Co₄Al₃Sn (space group P4/mmm), in the unit cell of Co₄Al₃Ge by HSE06 → computed energy gap 0.00 eV
Ag₂HgSiTeSe₃ (space group Pmn2₁) by r2SCAN (remark: doubtful: the gap is so narrow that the bands may be inverted) → hole effective mass (harmonic mean over directions) 0.667 m_e